Simulation summary

| crystal | system | theory | remark | C_Q(¹⁷O) [MHz] | η (EFG) |
|---|---|---|---|---|---|
| amorphous form of InGaZnO4 | O atom (bonded to 1 In and 2 Ga; 2.94 Å from the defect) at interstitial H (charge +1; as a hydroxyl; nearest metals Ga at 2.3 Å, In at 2.7 Å, In at 2.8 Å, Ga at 2.8 Å and In at 3.0 Å) | r2SCAN meta-GGA | such values missed their lab check; a learned potential made the glass | 5.78 | 0.09 |